Crystal  Space group  Theory  Formation energy referenced to the P4/mmm phases of Sr3Lu2O5Te and Ba3Lu2O5Te [meV/atom]
BaSr2Lu2O5Te  I4mm, tetragonal  HSE06 hybrid DFT  -7.929